DFT results

## clean Ru(0001), reaction Hf(NMe2)4 → Hf(NMe2)3* + NMe2* (Hf(NMe2)4 = tetrakis(dimethylamido)hafnium) at a full inhibitor layer of isopropanol (bound by iPrOH → C3H7O* + ½ H2; 3.8 per nm²), less one molecule per cell,, supercell area of 1.57 nm²
rev-vdW-DF2//r2SCAN+rVV10 results
remark: not checked against measurements; the inhibitors move aside, over an unknown barrier
ΔE_rxn (separated reactants → adsorbed products): 0.49 eV

## dissociation of adsorbed WO2F2 into adsorbed WOF2 and O on W(110)
r2SCAN+rVV10//rev-vdW-DF2 results
remark: this method puts whole depositions too far uphill
ΔE_rxn (species adsorbed separately): -0.55 eV

## reaction C2H6* → 2 CH3* on Si-terminated hexagonal MoSi2(10-11)
rev-vdW-DF2 results
remark: not checked against measurements
ΔE_rxn (species adsorbed separately): -0.51 eV

## elementary step Cp2ScCl_ads + AlI2_ads → Cp2Sc_ads + AlClI2_ads on the Al/Sc-terminated (111) facet of Al3Sc
r2SCAN+rVV10//rev-vdW-DF2 results
remark: this method puts whole depositions too far uphill
ΔE_rxn (species adsorbed separately): 0.00 eV

## reaction Ni(iPr-dad)2* → Ni(CH3CH(CH3)NCHCHNC(CH3)CH3)(iPr-dad)* + H* on Al/Ni-terminated NiAl(110), iPr-dad: 1,4-diisopropyl-1,4-diazabutadiene
optB88-vdW//rev-vdW-DF2 results
remark: this method puts whole depositions too far uphill
ΔE_rxn (species adsorbed separately): -0.88 eV

## GaF3(01-12) at its fivefold site, ligand transfer F* + BCl3 → Cl* + BFCl2, which hands Cl to a top Ga atom (originally bonded to 5 F), 2.01 nm² cell
r2SCAN+rVV10 results
remark: not checked against measurements; the ligand ends on another atom
ΔEr from isolated reactants to desorbed products: -0.82 eV
ΔE_des of the gaseous product: 0.26 eV

## reaction Rh(C2H4)2(Cp)* + H* → Rh(C2H4)2* + CpH* on Rh(111)
RPBE//rev-vdW-DF2 results
remark: this method puts whole depositions too far uphill
ΔE_rxn (species adsorbed separately): -0.73 eV

## SiFI* dissociation to SiI* + F* on Si-terminated PtSi(011) (cell axes ordered b < a < c)
optB88-vdW//rev-vdW-DF2 results
remark: not checked against measurements
ΔE_rxn (species adsorbed separately): -0.43 eV

## step in which adsorbed Ni(CH2CHCH2)2 and adsorbed O react to give adsorbed Ni(CH2CHCH2)(CH2CHCH) and adsorbed OH on Ni(111)
RPBE//rev-vdW-DF2 results
remark: this method puts whole depositions too far uphill
ΔE_rxn (species adsorbed separately): -0.43 eV

## reaction W(N(CH3)2)2* → W(N(CH3)2)* + N(CH3)2* on Si-terminated tetragonal WSi2(112)
r2SCAN+rVV10//rev-vdW-DF2 results
remark: this method puts whole depositions too far uphill
ΔE_rxn (species adsorbed separately): 0.01 eV

## the reaction SiH2Br* → SiH2* + Br* on Si-terminated TaSi2(10-12)
rev-vdW-DF2 results
remark: not checked against measurements
ΔE_rxn (species adsorbed separately): -0.51 eV

## dissociation of adsorbed AlH3I into adsorbed AlH2I and H on Cu(111)
rev-vdW-DF2 results
remark: this method puts whole depositions too far uphill; a bond is so stretched that an adsorbate may be little more than its pieces
ΔE_rxn (species adsorbed separately): -0.23 eV

## decomposition of chemisorbed or physisorbed CH2NH to surface-bound CH2N and H on N/Ti-terminated TiN(100)
rev-vdW-DF2 results
remark: not checked against measurements
ΔE_rxn (species adsorbed separately): 0.72 eV

## a-Si3N4 surface bearing 4.3 NH2 groups and 4.3 NH groups per nm², reaction [C5H8O2]H* + RuO4 → [C5H8O2]ORuO2(OH)* at a full inhibitor layer of pivalic acid (bound by tBuCOOH + NH2* → C5H9O2* + NH3; 3.4 per nm²), less one molecule per cell,, supercell area of 1.16 nm²
HSE06-D3(BJ)//r2SCAN+rVV10 results
remark: not checked against measurements; its edge-sharing tetrahedra may be unusually reactive; one patch of a glass that a learned potential made; the slab has a lower form
ΔE_rxn (separated reactants → adsorbed products): -2.09 eV

## decomposition of surface-bound SiC to surface-bound carbon and silicon atoms on aluminum/iridium-terminated IrAl(110)
optB88-vdW//rev-vdW-DF2 results
remark: not checked against measurements
ΔE_rxn (species adsorbed separately): -0.19 eV

## reaction B2* → 2 B* on Al-terminated γ-TiAl(110)
optB88-vdW//rev-vdW-DF2 results
remark: not checked against measurements
ΔE_rxn (species adsorbed separately): 0.87 eV